Co1 Cu1 F4 (I4/mcm) by r²SCAN+U -> copper site moment -0.76 μB, cobalt site moment 2.71 μB